Simulation summary

GeO$_{4}$Si (C222$_{1}$) / LAK / calculated smallest direct gap 4.729 eV
AlGa$_{3}$In$_{2}$N$_{6}$ (P3m1), (11$\bar{2}$0) biaxial strain, ε = -0.8% / PBE / volume 13 Å³/atom
Co3Cu2 (C2/m), -0.8% biaxial strain in the (100) plane / MACE-MPA-0 (machine-learned potential) / volume 11 Å³/atom
NaGdGa6 (P4/mmm) / LDA / density of states within about 0.2 eV of the Fermi level 0.531 states/eV per atom / spin polarisation near the Fermi level -9.51 % / largest spin moment on one atom 6.932 μB
Bi2S3 (R-3m) / PBEsol / density of states within about 0.2 eV of the Fermi level 0.275 states/eV per atom
ZnO (F-43m), -1% biaxial strain in the (111) plane / PET-MAD-S 1.6 (machine-learned potential) / energy relative to the unstrained cell 1.987 meV/atom / mean in-plane stress, positive in tension -2.603 GPa
BaS$_{2}$ (C2/c), shear strain of +6.75% between the [100] and [010] directions / AM05 (remark: doubtful) / hole mass (harmonic mean over directions) 1.388 m_e
Ni$_{2}$Sb$_{2}$SrZr (R3m) / MACE-MPA-0 (machine-learned potential) / bulk modulus 59 GPa
HfZrCrN3 (P3m1), -0.75% uniaxial strain along [1-100] / PBEsol / volume 10 Å³/atom
NaCl-type LaS, 0.5 GPa / rSCAN / density of states within about 0.2 eV of the Fermi level 0.543 states/eV per atom / mean Fermi velocity 7.377 10⁵ m/s
Cl$_{6}$Re (R$\bar{3}$), 4 GPa / r2SCAN+rVV10 / net moment 0.1 μB/atom
Zn2PCl (P3m1), +2% biaxial strain in the (0001) plane / PBE+D3(BJ) / energy relative to the unstrained cell 7.316 meV/atom / mean in-plane stress, positive in tension 2.536 GPa
TiSSe (P-3m1) / HSE06 / calculated band gap 0.0 eV
SbTiO3 (Pm-3m), at 4 GPa / PBEsol / density of states within about 0.2 eV of the Fermi level 0.428 states/eV per atom
Al$_{6}$CoPt$_{3}$ (P3m1), (0001) biaxial strain, ε = +1.6% / EAM (force field) / volume 16 Å³/atom
HfN$_{3}$NbZr (I4mm), (110) biaxial strain, ε = +1% / r2SCAN / strain normal to the (110) plane -0.380 %
S$_{3}$SeW$_{2}$, nanosheet / HSE06 (remark: doubtful) / electron affinity 3.3 eV
AgGaS$_{2}$ (Pmn2$_{1}$) / r2SCAN / energy of formation -0.5 eV/atom; vs expt.: AgGaS2 (I-42d): formation enthalpy -302.8 kJ/mol (298 K, EMF)
Ga$_{2}$S$_{3}$ (Cc), lattice parameters set to Ga$_{2}$Se$_{3}$ values / LDA / mean electron mass 0.24 m_e
Cu$_{2}$MnS$_{4}$Ti (I$\bar{4}$2m) / PBEsol (remark: not the ground state) / density 4.015 g/cm³ / mean distance to the nearest neighbour 2.280 Å / lattice constant a 5.321 Å / lattice constant c 10.47 Å / mean distance from the Ti site to its 4 nearest neighbours 2.288 Å
Cl$_{4}$GeSn, nanosheet / HSE03 / calculated band gap 3.1 eV
MoReS$_{4}$, nanosheet, +2% equibiaxial in-plane strain / r2SCAN+SOC / density of states within about 0.2 eV of the Fermi level 0.443 states/eV per atom
Co$_{3}$Fe$_{5}$NiPt (Amm2), (001) biaxial strain, ε = +1% / PBEsol / net moment 1.8 μB/atom
CuPt-ordered AsIn$_{2}$Sb / revTPSS (remark: doubtful) / density of states within about 0.2 eV of the Fermi level 0.019 states/eV per atom
CrMgO$_{4}$ (I4$_{1}$/amd) / HSE06 / calculated band gap 3.2 eV
SiZr (Cmmm) / AM05 / density of states within about 0.2 eV of the Fermi level 0.486 states/eV per atom / mean Fermi velocity 4.335 10⁵ m/s
CSn (P3m1) / HSE06@PBE / calculated band gap 1.4 eV
bromellite (BeO), (0001) biaxial strain, ε = +2.4% / PBEsol / calculated band gap 6.8 eV; vs expt.: unstrained BeO (P63mc): band gap 10.6 eV
Ge$_{2}$SSe$_{3}$Sn$_{2}$ (Pm), (001) biaxial strain, ε = +0.8% / rev-vdW-DF2 / longest distance from S to its first shell of neighbours 2.538 Å / strain normal to the (001) plane -0.438 %
Ag$_{2}$Al$_{3}$Co$_{2}$In$_{3}$ (Pm) / SCAN (remark: doubtful) / density of states within about 0.2 eV of the Fermi level 0.297 states/eV per atom
Ag2CuSn (Pmn21), -0.5% biaxial strain in the (001) plane / r2SCAN / lattice constant a 4.619 Å / lattice constant b 4.983 Å / lattice constant c 5.988 Å / density 9.591 g/cm³ / mean distance to the nearest neighbour 2.821 Å / shortest distance from Ag to its first shell of neighbours 2.813 Å
S$_{7}$SeSn$_{3}$Ti (P3m1) / PBEsol (remark: doubtful: it includes the strain energy of another functional's geometry) / energy of formation -0.6 eV/atom